crystal & case & functional & remark & Fermi level above the amorphous ZrO2 VBM at which charge states +2 and +1 have equal formation energy [eV] \\
\hline
missing O atom near the interface of amorphous ZrO2 with amorphous Al2O3 & site in the amorphous Al2O3 film, 4.2 Å off interface 2, CN = 3 (Al) & TASK & one site in one model; a metastable level in HSE06; includes a wider rearrangement of the stack; a lower structure may be missing; the same calculation in HSE06 missed its lab check & 4.58 \\